DFT results

crystal, symmetry, system, functional, remark, result
YSc2N3, P4/nmm, "(100) surface, 8.2 Å film", HSE, -, electron affinity 2.58 eV
full-Heusler MnCo2Al, -, "substitutional Cu on the Co site, 6.25% Cu", r²SCAN, -, DOS within ~0.4 eV of EF 0.582 states/eV per atom; spin polarization ratio near the Fermi energy 27.59 %; total magnetization of the cell 34.58 Bohr magnetons; largest atomic spin magnetic moment 3.033 Bohr magnetons
SrAg2RhF8, P2/m, "neutral Ag vacancy, 36-atom cell, from the pure elements", HSE, doubtful: it includes the strain energy of another functional's geometry, E_form 1.27 eV
InRhF6, R-3, "substitutional Ni on the Rh site, 1 in 4", r²SCAN, -, a 5.045 Å; lattice parameter c 14.14 Å; average of the 6 shortest interatomic distances from the doping site 1.961 Å; volumetric strain based on volume per atom -0.248 %
SrNiSi3, I4mm, -, MACE-MPA-0 (machine-learned potential), -, enthalpy of formation -0.46 eV/atom
MgMnIn4S8, R3m, -, HSE, -, largest atomic spin magnetic moment 4.461 Bohr magnetons
NbAu2, Cmcm, "substitutional Li on the Au site, 1 in 24", PET-OMAD-S (machine-learned potential), -, substitutional energy 0.25 eV
Pd2AuSn, P4/mmm, -, HSE, -, DOS within ~0.4 eV of EF 0.408 states/eV per atom
Fr2MgF4, I4/mmm, -, r²SCAN, -, computed smallest direct gap 6.586 eV
RaHN, I4mm, "neutral Ra vacancy, 24-atom cell", GGA-PBEsol, "doubtful: the moment doesn't fit the electron count, so bands are partly filled on this k-mesh", total magnetization of the cell 1.852 Bohr magnetons; largest atomic spin magnetic moment 0.235 Bohr magnetons
Mn2FeSi, I4/mmm, -, r²SCAN, -, DOS within ~0.4 eV of EF 0.753 states/eV per atom; spin polarization ratio near the Fermi energy -11.18 %; largest atomic spin magnetic moment 3.176 Bohr magnetons
Sc6P2S3O, P-1, "Sb substituting for P, 1 in 6", r²SCAN, -, substitutional energy 2.49 eV
CdSnO2, P21/m, -, r²SCAN+D3(BJ), -, a 6.025 Å; lattice constant b 5.638 Å; lattice parameter c 7.721 Å
La4Y4Sc, I4/mmm, "(001) surface, 7.6 Å film", r²SCAN, -, DOS within ~0.2 eV of EF 1.923 states/eV per atom
(100)-oriented BaPdAlSi2 surface, I-4m2, 6.4 Å film, HSE, -, DOS within ~0.2 eV of EF 0.331 states/eV per atom
VRh5, Cmmm, -, r²SCAN, -, DOS within ~0.2 eV of EF 0.743 states/eV per atom
Mo4SSe6Te, Pm, "neutral Mo vacancy (site 3 of 4), 24-atom cell", r²SCAN+D3(BJ), "doubtful: the cell, or its vacuum, may be too small for this result", average outward displacement of the defect's nearest neighbors -0.037 Å; maximum change in position of a host atom 0.398 Å
BaReF6, R-3m, "(11-20) surface, 3.7 Å film", r²SCAN, -, electron affinity 3.21 eV
Mg2ScPd2, P-3m1, -, HISS, -, computed band-gap energy 0.00 eV
Ce2NiGa10, I4/mmm, "neutral Ga vacancy (site 1 of 4), 26-atom cell", GGA-PBEsol, -, average outward displacement of the defect's nearest neighbors -0.367 Å; maximum change in position of a host atom 0.374 Å
BaSrPdAg, F-43m, "substitutional Cd on the Ag site, 1 in 8", r²SCAN, -, a 7.796 Å; average of the 8 shortest interatomic distances from the doping site 3.415 Å; volumetric strain based on volume per atom 0.573 %
(11-20)-oriented GaAl2BP4 surface, P3m1, 7.4 Å film, r²SCAN, -, surface energy σ 0.64 J/m2
Zr5AlSn2, C2/c, "neutral Sn-on-Zr antisite defect (15-fold site), 32-atom cell", r²SCAN, -, DOS within ~0.4 eV of EF 0.763 states/eV per atom
(100)-oriented HfSnGe2O8 surface, Cmmm, 9.7 Å film, DFT-LDA, -, computed smallest direct gap 0.932 eV
(100)-oriented stannite Cu2HgGeS4 surface, -, 13.6 Å film, r²SCAN, -, surface energy σ 0.70 J/m2
Hf3TaMn4, P4/mmm, -, PBEsol+DMFT, -, largest long-lived d-shell local moment in the paramagnetic state 0.795 Bohr magnetons; maximum instantaneous local moment of a d shell 2.065 Bohr magnetons
CaNi4O8, R-3m, "Co substituting for Ni (site 1 of 2), 1 in 8", DFT-LDA, -, DOS within ~0.4 eV of EF 0.614 states/eV per atom; spin polarization ratio near the Fermi energy 13.88 %; total magnetization of the cell 1.604 Bohr magnetons; largest atomic spin magnetic moment 1.084 Bohr magnetons
NaMgIrH6, F-43m, "substitutional Au on the Mg site, 1 in 4", r²SCAN, -, a 6.835 Å; average of the 12 shortest interatomic distances from the doping site 2.548 Å; volumetric strain based on volume per atom 1.201 %
KZrTe2, R3m, "substitutional Sb on the Te site (site 2 of 2), 1 in 14", r²SCAN+SOC, -, DOS within ~0.4 eV of EF 0.524 states/eV per atom
(100)-oriented V5Al surface, Cmmm, 6.4 Å film, HSE12s, -, DOS within ~0.2 eV of EF 0.928 states/eV per atom
Ba3Sn2O7, P2/m, -, r²SCAN+D3(BJ)-ATM, -, computed largest spacing between adjacent energy levels near the Fermi level 2.577 eV; computed E_LUMO − E_HOMO 2.577 eV
Hf3ZrBi2P2, P3m1, "substitutional Ta on the Zr site, 1 in 4", r²SCAN, -, substitutional energy 1.81 eV